Computed values

Crystal & Symmetry & Method & Result \\
\hline
MgCr(CO3)2 & P21/c & r²SCAN+U+rVV10 & total magnetic moment per atom 0.00 μ_B/atom \\
B2Be3C & Pnma, no. 62 & r²SCAN & average volume per atom 6.7 Å³/atom \\